First-principles data

Task: estimate the N12 result for Mn2Ni2PdCu in I4/mmm, no. 139 (remark: doubtful: it includes the strain energy of another functional's geometry).
Answer: Mn2Pd3Cu–Mn2Ni3Cu mixing energy (P4/mmm endmembers as reference) 32.89 meV atom⁻¹